DFT results

amorphous SiO₂ surface bearing 4.1 OH groups per nm², Mo(CO)6 adsorbed on a full inhibitor layer of methanesulfonic acid (bound by MeSO3H + OH* → CH3SO3* + H2O; 3.4 per nm²), less one molecule per cell,, 1.45 nm² supercell, gas pressure 10 Pa
functional: transition-state theory on ωB97M-V//r2SCAN+rVV10
remark: not checked against measurements; one patch of a glass that a learned potential made; the slab has a lower form; with estimated vibrations
log10 of the equilibrium fractional coverage by the intact molecule, ignoring reactions (250 °C): -4.6